crystal	symmetry	system	theory	remark	result
PtCu	C2	-3.6% (100) biaxial strain, out-of-plane dimension fixed	PET-OMat-S (machine-learned potential)	-	energy relative to the unstrained cell 56.25 meV/atom; mean in-plane stress, positive in tension -20.07 GPa
ordered Mg0.25Cd0.75O	Pmmm	+3% (001) biaxial strain, out-of-plane dimension fixed	hybrid DFT (HSE06)	doubtful: two programs disagree under PBEsol	energy relative to the unstrained cell 20.80 meV/atom
CoI3	C2/m	+1.6% [010] uniaxial strain	r2SCAN+rVV10	-	energy relative to the unstrained cell 1.336 meV/atom; uniaxial stress, positive in tension 0.899 GPa
NiCu6	C2/m	+0.75% [010] uniaxial strain	SevenNet-l3i5 (machine-learned potential)	-	energy relative to the unstrained cell 0.231 meV/atom; uniaxial stress, positive in tension 0.846 GPa
Pb2CdSnSe2S2	Pm	under biaxial strain of -0.8% in the (100) plane	DFT (r2SCAN)	-	energy relative to the unstrained cell 0.791 meV/atom; mean in-plane stress, positive in tension -0.616 GPa
CuAu-ordered Ga2PAs	P-4m2	-2% biaxial strain in the (001) plane	r2SCAN+rVV10	-	energy relative to the unstrained cell 8.100 meV/atom; mean in-plane stress, positive in tension -2.918 GPa
WAs	Cmcm	under biaxial strain of -1.5% in the (001) plane	PET-OMAD-S (machine-learned potential)	-	energy relative to the unstrained cell 9.341 meV/atom; mean in-plane stress, positive in tension -6.417 GPa
Y2Pd3ZnSi4	P-4m2	under biaxial strain of -2% in the (001) plane	r2SCAN+D3(BJ)	doubtful	energy relative to the unstrained cell 1.967 meV/atom
lanthanum orthoarsenate	I41/amd	under biaxial strain of -2% in the (001) plane	DFT (PBEsol)	doubtful: two programs disagree under PBEsol	energy relative to the unstrained cell 7.484 meV/atom
paramelaconite (Cu4O3)	-	+0.75% [100] uniaxial strain	DFT (PBEsol)	doubtful	energy relative to the unstrained cell 0.195 meV/atom; uniaxial stress, positive in tension 0.717 GPa
Ga3PAsSb	P3m1	+2% [0001] uniaxial strain	PET-MAD-S 1.6 (machine-learned potential)	-	energy relative to the unstrained cell 3.357 meV/atom; uniaxial stress, positive in tension 2.294 GPa
1T-titanium disulphide	-	-1% [0001] uniaxial strain	r2SCAN+D3(BJ)	-	energy relative to the unstrained cell 0.489 meV/atom; uniaxial stress, positive in tension -0.478 GPa
LaOsAl4	Pmma	under biaxial strain of -1.2% in the (010) plane	BEEF-vdW	doubtful	energy relative to the unstrained cell 2.859 meV/atom
In6S7	P21/m	+1.5% biaxial strain in the (001) plane, other dimensions held	DFT (r2SCAN)	-	energy relative to the unstrained cell 3.471 meV/atom; mean in-plane stress, positive in tension 1.646 GPa
Pb4CdTe5	I4/mmm	-2% biaxial strain in the (001) plane	DFT (PBEsol)	-	energy relative to the unstrained cell 10.93 meV/atom; mean in-plane stress, positive in tension -2.829 GPa
Pd2Co3Ni2	R3m	-3% biaxial strain in the (11-20) plane, other dimensions held	EAM (force field)	-	energy relative to the unstrained cell 29.57 meV/atom; mean in-plane stress, positive in tension -14.01 GPa
PbSn4Se5	C2/m	+2.4% biaxial strain in the (001) plane, other dimensions held	SevenNet-l3i5 (machine-learned potential)	-	energy relative to the unstrained cell 10.67 meV/atom; mean in-plane stress, positive in tension 2.381 GPa
Ge3SeTe2	Pmmn	+2.4% uniaxial strain along [100]	DFT (r2SCAN)	-	energy relative to the unstrained cell 3.223 meV/atom; uniaxial stress, positive in tension 1.787 GPa
D019 WCo3	P63/mmc	+1.6% biaxial strain in the (10-10) plane	DFT (PBEsol)	doubtful	energy relative to the unstrained cell 10.04 meV/atom
CdSn4Se5	I4/m	+0.75% biaxial strain in the (001) plane	PET-OMAD-S (machine-learned potential)	-	energy relative to the unstrained cell 1.226 meV/atom; mean in-plane stress, positive in tension 1.018 GPa
MoIrCo5Al	Amm2	-0.5% biaxial strain in the (100) plane	DFT (r2SCAN)	-	energy relative to the unstrained cell 1.071 meV/atom; mean in-plane stress, positive in tension -2.638 GPa
ordered Ba0.75Sr0.25Mg	P4/mmm	-1.5% [001] uniaxial strain	DFT (LDA)	doubtful	energy relative to the unstrained cell 0.277 meV/atom
Pb7SnSe8	Fm-3m	under biaxial strain of -0.5% in the (001) plane	r2SCAN-L	-	energy relative to the unstrained cell 0.659 meV/atom; mean in-plane stress, positive in tension -0.696 GPa
SrO2	C2/c	+1.5% shear strain between [010] and [001]	DFT (PBEsol)	-	energy relative to the unstrained cell 0.356 meV/atom; shear stress 0.513 GPa
ordered PbZr0.5Ti0.5O3	Pmm2	under biaxial strain of -1.5% in the (001) plane	DFT (PBEsol)	-	energy relative to the unstrained cell 3.249 meV/atom; mean in-plane stress, positive in tension -2.377 GPa
Cs2PdS2	Cmc21	-1.2% biaxial strain in the (100) plane	PET-OMat-S (machine-learned potential)	-	energy relative to the unstrained cell 1.716 meV/atom; mean in-plane stress, positive in tension -0.753 GPa
Ni4In3Sn2Sb	P3m1	-3.6% biaxial strain in the (0001) plane, other dimensions held	CHGNet 0.3.0 (machine-learned potential)	-	energy relative to the unstrained cell 31.47 meV/atom; mean in-plane stress, positive in tension -8.003 GPa
Cd4ZnSTeSe3	C2	+2.4% uniaxial strain along [010], other dimensions held	DFT (PBEsol)	-	energy relative to the unstrained cell 2.964 meV/atom; uniaxial stress, positive in tension 1.593 GPa
B6NP5	Pmm2	under biaxial strain of -1.5% in the (001) plane	PET-MAD-S 1.6 (machine-learned potential)	-	energy relative to the unstrained cell 6.264 meV/atom; mean in-plane stress, positive in tension -6.395 GPa
D019 Ti3Sn	P63/mmc	-0.75% uniaxial strain along [0001]	PET-MAD-S 1.6 (machine-learned potential)	-	energy relative to the unstrained cell 0.562 meV/atom; uniaxial stress, positive in tension -1.303 GPa
Ba2YNbO6	Fm-3m	+2.4% biaxial strain in the (001) plane	AM05	-	energy relative to the unstrained cell 16.42 meV/atom; mean in-plane stress, positive in tension 6.799 GPa
Fe2Pd2Ni5	C2/m	-1.5% biaxial strain in the (010) plane	SevenNet-l3i5 (machine-learned potential)	-	energy relative to the unstrained cell 3.203 meV/atom; mean in-plane stress, positive in tension -2.873 GPa